DFT results

formula	symmetry	method	remark	E_form [eV per atom]
ordered Ta0.25Nb0.75Pt3	Fmm2	r2SCAN meta-GGA	-	-0.7
In3AlSbP2As	Ima2	PET-OMAD-S+D3(BJ) (machine-learned potential)	-	-0.1
Zr12AlGaO2	R-3	LAK	doubtful: it includes the strain energy of another functional's geometry	-0.8
ScPbIO6	P312	mBEEF	doubtful: it includes the strain energy of another functional's geometry	-1.7
AlIn2Ga3PAs5	R3	DFT-LDA	-	-0.3
Ti2VCN2	I4/mmm	GGA-PBEsol	-	-1.4
Cs2NbCl4I2	I4/mmm	OFR2	doubtful: it includes the strain energy of another functional's geometry	-1.6
Sc4AlInSi4	P4/m	r2SCAN meta-GGA	-	-0.7
HfZr5S2Se10	P1	vdW-DF-cx	doubtful: it includes the strain energy of another functional's geometry	-1.5
Ga7AlP2Sb6	R3m	r2SCAN meta-GGA	-	-0.3
Ta4CN	C2/m	MACE-MPA-0 (machine-learned potential)	-	-0.7
Ga4AlP3As2	R3m	DFT-LDA	doubtful: it includes the strain energy of another functional's geometry	-0.4
NbSn2S4Se2	C2/m	rVV10	-	-0.6
LaAg3In2	P6_3/mmc	PET-OMAD-S (machine-learned potential)	-	-0.3
BaAg2Al	R-3m	HSE06 hybrid DFT	doubtful: it includes the strain energy of another functional's geometry	-0.2
MgYAl4	Immm	HSE06 hybrid DFT	doubtful: it includes the strain energy of another functional's geometry	-0.3
MgCdSSe	Pm	r²SCAN+SOC	doubtful: it includes the strain energy of another functional's geometry	-1.2
LaZrCu	Cmcm	r2SCAN meta-GGA	-	0.0
La3Y5O12	Pm	GGA-PBEsol	-	-3.5
YInSn	P3m1	r2SCAN meta-GGA	-	-0.5
Co2PdPtNi5	Cm	HSE06 hybrid DFT	doubtful: the cell isn't fully relaxed	-0.2
Mg3ZnAl	C2/m	r²SCAN+D3(BJ)	-	0.0
NaCu4SeS3	P3m1	r2SCAN meta-GGA	-	-0.5
Bi4Te4SeS	P2/m	vdW-DF3-opt1	doubtful: it includes the strain energy of another functional's geometry	-0.3
TaNb2CrN2	P4/nmm	r2SCAN meta-GGA	-	-0.8
ZrSnSe4	P2/c	rev-vdW-DF2	-	-0.8
CaNi3Sb2	C2/m	DFT-LDA	doubtful: it includes the strain energy of another functional's geometry	-0.3
Co2IrCu3Al3	Fmm2	HSE06 hybrid DFT	doubtful: it includes the strain energy of another functional's geometry	-0.2
CsRb2Au3Sb2	R-3m	r2SCAN meta-GGA	-	-0.6
NiAu3As8	R-3	DFT-LDA	doubtful: it includes the strain energy of another functional's geometry	-0.1
YAuCuIn	F-43m	r2SCAN meta-GGA	-	-0.6
Y2ScZr3N6	C2/m	GGA-PBEsol	-	-1.9